Computed values

* NbMn4In (F-43m), neutral In vacancy, 24-atom cell, from the pure elements: HSE06 hybrid DFT (remark: doubtful: it includes the strain energy of another functional's geometry) E_form 3.63 eV
* LaRuGe3 (I4mm), V_Ge (q = 0) center (5-fold site), vs. pure elements, 25 atoms/cell: r²SCAN+D3(BJ)+SOC (remark: doubtful: it includes the strain energy of another functional's geometry) E_form 2.34 eV
* W2TiMoTe8 (Pmm2), Ti_Te (q = 0) center (next to 1 Mo and 2 W), vs. pure elements, 24 atoms/cell: r²SCAN+rVV10 E_form 2.23 eV
* BaCaPt2Ga2 (P-3m1), Ca_Ga (q = 0) center, vs. pure elements, 24 atoms/cell: r2SCAN meta-GGA E_form 0.97 eV
* HfZrV4 (F-43m), Va_V (q = 0) center, vs. pure elements, 24 atoms/cell: DFT-LDA (remark: doubtful: it includes the strain energy of another functional's geometry) E_form 2.41 eV
* HfRh3B (Pm-3m), neutral B vacancy, 35-atom cell, from the pure elements: MACE-MPA-0 (machine-learned potential) E_form -0.05 eV
* Sc2RhGeSi (C2/m), V_Sc (q = 0) center (6-fold site), vs. pure elements, 30 atoms/cell: PET-OMat-S (machine-learned potential) E_form 2.95 eV
* La2Ir4GeSi3 (P-4m2), V_La (q = 0) center, vs. pure elements, 30 atoms/cell: HSE06 hybrid DFT (remark: doubtful: it includes the strain energy of another functional's geometry) E_form 5.06 eV
* Y3Zr3TaN8 (R-3m), neutral Zr vacancy, 30-atom cell, from the pure elements: PET-OMAD-S (machine-learned potential) E_form 6.90 eV
* K2RuF2Cl4 (C2/m), V_Ru (q = 0) center, vs. pure elements, 36 atoms/cell: HSE06 hybrid DFT (remark: doubtful: it includes the strain energy of another functional's geometry) E_form 9.31 eV
* Pb2TiSnO6 (R3), neutral Pb vacancy (site 2 of 2), 30-atom cell, from the pure elements: r²SCAN+rVV10+SOC E_form 4.52 eV
* Mg15Sb (P-6m2), V_Mg (q = 0) center (site 2 of 5), Sb-rich case, periodic cell with 48 atoms: DFT-LDA (remark: doubtful: it includes the strain energy of another functional's geometry) E_form 0.98 eV
* BaCaZnIn (F-43m), V_Zn (q = 0) center, vs. pure elements, 32 atoms/cell: PET-OMAD-S (machine-learned potential) E_form 0.40 eV
* In2GaAl2N5 (I-4m2), neutral N vacancy (next to 2 Al and 2 Ga), 50-atom cell, from the pure elements: r²SCAN+D4 E_form 4.63 eV
* YScCTe (P63mc), V_Te (q = 0) center, vs. pure elements, 32 atoms/cell: AM05 (remark: doubtful: it includes the strain energy of another functional's geometry) E_form 2.73 eV
* MgLaCuZn (F-43m), V_Mg (q = 0) center, vs. pure elements, 32 atoms/cell: DFT (PBEsol) (remark: doubtful) E_form 1.89 eV